Q: What does r2SCAN-D4/SMD//B3LYP-D4 give for the aqueous reaction Si(NH2)3-NHSi(OH)3 + HF2⁻ (Si–N scission, SiN_x cluster model) (3 additional explicit H₂O, etchant at 1 mol L⁻¹, associative reaction path) (remark: this method missed its lab check)?
A: The G_rel of the reactant complex (RC) at 25 °C, with the infinitely separated reactants set to zero is -14.0 kJ/mol, the Gibbs free energy of the first transition state (Si-F bond formation) relative to the separated reactants at 25 °C is 11.3 kJ/mol, the free energy of intermediate 1 (adduct) at 25 °C with respect to the separated reactants is -35.1 kJ/mol, the Gibbs free energy of TS2 (2 H transfers) relative to the separated reactants at 25 °C is 1.4 kJ/mol, the relative free energy at 25 °C of the adduct formed as the second intermediate, with the sum of the isolated reactants set to zero is -29.8 kJ/mol and the free energy of the H-transfer transition state TS3 relative to the isolated reactants at 25 °C is -18.6 kJ/mol.

Q: What does optB86b-vdW give for a bilayer of WSSe (Se-W-S from the bottom) on MoSSe (S-Mo-Se from the bottom) in AbA BaB stacking (stacking sequence read from the bottom up, capital letters denote anions, lattice-matched by strain) (remark: not checked against measurements)?
A: The absolute VBM position (referenced to the vacuum above) is -5.900 eV and the energy of the conduction band bottom with the top-side vacuum level set to zero is -4.597 eV.

Q: What does r2SCAN+rVV10 give for a single Ni atom on unsupported pristine single-layer graphene at 2% equibiaxial tensile strain (adsorbed state, relaxed) (remark: this method missed its lab check)?
A: The normal distance to the central plane of the 2D layer is 1.48 Å.

Task: estimate the transition-state theory on ωB97M-V//r2SCAN+rVV10 result for the reaction N-H* + Hf(MeCp)2Me(OMe) → N-Hf(MeCp)2(OMe)* + CH4 (Hf(MeCp)2Me(OMe) = methoxo(methyl)bis(methylcyclopentadienyl)hafnium) at a full inhibitor layer of acetic acid (bound by AcOH + NH2* → C2H3O2* + NH3; 4.3 per nm²), less one molecule per cell, on amorphous Si3N4 with 4.3 NH2 and 4.3 NH per nm² (1.16 nm² cell, gas at 10 Pa) (remark: not checked against measurements; a spectator ligand has slipped on or left its metal; its edge-sharing tetrahedra may be unusually reactive; one patch of a glass that a learned potential made; the slab has a lower form; with estimated vibrations).
Answer: Arrhenius Ea of the reaction from the adsorbed state at 250 °C 2.18 eV, log10 of the surface reaction rate constant relative to the adsorbed state, k in s⁻¹, T = 250 °C -10.8, log10 of the rate constant of the reverse reaction in s⁻¹ at 250 °C -7.6 and log10 of the fraction of impinging molecules that react at 250 °C -18.9

Q: What does HISS + transition-state theory with a kT/h prefactor give for an O vacancy near the interface between monoclinic HfO2(001) and amorphous SiO2, HfO2 on top (5.9 Å into the monoclinic HfO2 from interface 1, total charge 0, reaction: among the atoms of the O vacancy + H2, a step that breaks Hf-H, Hf-H and Hf-H and forms Hf-H and Hf-H) (remark: one path at one site in one model; a more direct path may be much lower; not checked against measurements)?
A: The order of magnitude, log10(k/s⁻¹), of the forward rate with zero-point vibrational energy correction at 125 °C is 10.2 and the order of magnitude, log10(k/s⁻¹), of the forward rate with zero-point vibrational energy correction at 400 °C is 11.6.

Task: estimate the r2SCAN+rVV10 result for one H2 molecule in Si30C10O55H30 supercell representing OSG (SiCOH) with 1 terminal methyl per 3 Si (at one cell's bottleneck, in a ring of 13 Si and 13 O atoms, centred 1.55 Å from the nearest atom of the undisturbed glass, closest contact H to H 2.10 Å, at the transition state) (remark: the glass is a bond-switching model).
Answer: molecular Bader charge 0.00 e, molecular bond length d 0.741 Å, largest shift in position of a host atom 0.78 Å and glass deformation energy E_def 0.13 eV

Q: What does LAK on r2SCAN geometries give for an O atom (bonded to 2 In and 1 Zn; to 3 In and 1 Zn without the defect; 3.16 Å from the defect) at interstitial H (charge -1; as a hydroxyl; nearest metals Zn at 2.5 Å, Ga at 2.6 Å, Zn at 2.6 Å, Zn at 2.6 Å and In at 2.7 Å) in amorphous 3:1:2 indium-gallium-zinc oxide (remark: such values missed their lab check; a learned potential made the glass; it may ionize in a larger cell; metals trap two of the electrons, and in HSE06 such forms are almost never as stable as charge +1; includes a lasting rearrangement of the glass)?
A: The nuclear quadrupole coupling constant C_Q of ¹⁷O is 5.28 MHz.

Task: estimate the transition-state theory on HSE06-D3(BJ)//r2SCAN+rVV10 result for the reaction O-H* + Al(iBu)3 → O-Al(iBu)2* + isobutane (Al(iBu)3 = triisobutylaluminium) on methylated amorphous SiO2 with 2.8 × 10¹⁴ Si-CH3/cm² and 1.4 × 10¹⁴ OH/cm² (SiOCH model) (supercell area 1.45 nm², p_gas = 10 Pa) (remark: r2SCAN+rVV10 missed its lab check on sticking probabilities; crowded by its periodic images; one patch of a glass that a learned potential made; the slab may have a lower form).
Answer: Arrhenius Ea of the reaction from the adsorbed state at 250 °C 0.20 eV and log10 of the surface reaction rate constant relative to the adsorbed state, k in s⁻¹, T = 250 °C 11.2

Q: What does detailed balance with unit sticking on optB88-vdW//rev-vdW-DF2 give for surface-bound Br atom on Si-terminated Mo3Si(110) (remark: the same calculation in rev-vdW-DF2 missed its lab check on binding energies)?
A: The log10 of the thermal desorption rate constant k_des in s⁻¹ at 200 °C is -16.8, the log10 of the thermal desorption rate constant k_des in s⁻¹ at 300 °C is -11.5 and the log10 of the thermal desorption rate constant k_des in s⁻¹ at 400 °C is -7.7.

Task: estimate the CCSD(T)//ωB97X-D3(BJ) result for the gas-phase reaction e + AsO2H → AsO2 + H⁺ + 2e (remark: not checked against measurements).
Answer: thermochemical onset at 0 K 16.14 eV

Task: estimate the DFT (r2SCAN) result for a H–Si defect pair (H_i–Si_Al) in alpha-aluminum oxide (charge-state-specific ground-state geometry) (remark: not checked against measurements).
Answer: lowest eigenvalue of the elastic dipole tensor in charge state 0 (positive for lattice expansion) 0.3 eV, intermediate principal elastic dipole component, charge 0 (sign convention: positive = expansive) 7.2 eV and maximum eigenvalue of the elastic dipole tensor Pij for q = 0 (positive = expansive) 24.4 eV

Q: What does HISS give for an O vacancy with added F near the interface of orthorhombic Hf0.5Zr0.5O2(100) on amorphous SiO2 (offset 0.7 Å from interface no. 1 toward the interior of the orthorhombic Hf0.5Zr0.5O2) (remark: one site in one model; not checked against measurements)?
A: The passivation reaction energy (negative if exothermic) exchanging atoms with F2 molecules (Fermi level at mid-gap of orthorhombic Hf0.5Zr0.5O2) is -4.56 eV and the passivation reaction energy (negative if exothermic) from HF, releasing 1/2 H2 (Fermi level at mid-gap of orthorhombic Hf0.5Zr0.5O2) is -1.52 eV.

Q: What does r2SCAN+rVV10 give for the reaction Si2H6(g) → Si2H5* + H* (dissociative adsorption; Si2H5 goes to the Sb atom and H to the Si atom) at the two atoms of one dimer (bare Si and bare Sb) on clean (001) surface of silicon with 2×1 periodicity (A = 2.36 nm² per surface cell)?
A: The ZPE(adsorbed state before reaction) − ZPE(separated reactants) is 0.02 eV.

Q: What does DFT (PBEsol) give for monoclinic (P21/c) HfO2 with La on 3.12% of the cation sites, Al on 3.12% of the cation sites and compensating vacancies on 1.56% of the O sites (stress-free, one quasi-random Hf30LaAlO63 cell) (remark: not checked against measurements)?
A: The shortest cell edge in the pseudocubic setting is 5.101 Å, the length of the middle pseudocubic axis is 5.168 Å and the longest pseudocubic lattice constant is 5.284 Å.

Task: estimate the rev-vdW-DF2 result for Cp ligand loss from Al(N(CH3)2)2(Cp)* to give Al(N(CH3)2)2* and adsorbed Cp on the Al/Sc-terminated (111) surface of Al3Sc (remark: this method puts whole depositions too far uphill).
Answer: surface reaction energy ΔE, each adsorbate in its own cell -0.87 eV

Task: estimate the ωB97M-V/SMD//B3LYP-D4 result for Si-H oxidation of SiH3-H by CH3COOOH(aq) (one-step oxidation, [etchant] = 1 M, 3 extra explicit H2O) (remark: this method missed its lab check).
Answer: free energy of activation ΔG_act (25 °C, max. rise from reactants or any prior minimum) 136.9 kJ/mol, log₁₀(k_TST/s⁻¹) per bond (25 °C, [etchant] = 1 M) -11.2 and log_10 of the second-order transition-state theory rate constant per bond in M⁻¹ s⁻¹ (25 °C, dilute limit) -11.2